Mo4Te5Se3, sheet; DFT (PBEsol) (remark: doubtful); ionization potential (IP) 5.12 eV
InSb, (110) slab, about 11 Å thick, with arsenic in place of the outermost antimony; DFT (r2SCAN); ionization potential (IP) 4.83 eV